DFT results

* SrMgOTe (P63mc): GGA-PBEsol elastic modulus C13 32.32 GPa, elastic modulus C33 70.45 GPa, elastic modulus C44 28.17 GPa, Poisson's ratio from the Hill-averaged bulk and shear moduli 0.285, polycrystalline longitudinal sound velocity 4.284 km s⁻¹, transverse sound velocity v_t of the polycrystalline aggregate 2.347 km s⁻¹
* Cd1 K2 O4 Pb1 (P2/m, No. 10): DFT-LDA minimum optical phonon frequency ω_min at the Γ point (imaginary modes negative) 82.35 cm-1
* La2Rh3Ge (R-3m), -4.5% biaxial strain in the (0001) plane: optB88-vdW calculated energy gap 0.0 eV
* Ag2 Au1 Zn1 (I4/mmm, No. 139), on the lattice of AuCu2Zn: GGA-PBEsol (ρλ)_ab 7.915 10⁻¹⁶ Ω m², bulk resistivity × MFP, c direction 7.039 10⁻¹⁶ Ω m²
* C1 N3 Nb1 Ta3 (P3m1, No. 156): r²SCAN resistivity ρ at 300 K 24 μΩ cm
* Bi4 Sb1 Sc5 (Immm, No. 71): r²SCAN formation energy per atom -0.9 eV atom⁻¹
* Rb2SiGeH6 (Pm): N12 static dielectric constant κ 7
* Au1 Co4 Lu1 (F-43m, No. 216): HSE magnetization M 1.1 Bohr magnetons per atom
* TaV2S6 (R-3): v2-sregTM calculated energy gap 0.0 eV
* ordered ZrSe0.75S1.25 (Cm, No. 8): vdW-DF2 hole conductivity effective mass (directional harmonic mean) 0.603 mₑ
* KRb3Pd2H4 (Amm2): GGA-PBEsol minimum optical phonon frequency ω_min at the Γ point (imaginary modes negative) 35.61 cm-1
* Cr1 Cu2 In1 O4 (C2/m, No. 12): r²SCAN (remark: not the ground state) volume 12 A^3/atom